Calculated properties

With PBEsol, we obtain for wurtzite ZnO with Li on 25% of the cation sites and B on 25% of the cation sites (stress-free, one quasi-random Zn24Li12B12O48 cell) (remark: not checked against measurements) a unit-cell parameter a of 3.070 Å and a unit-cell dimension along the c axis of 4.960 Å.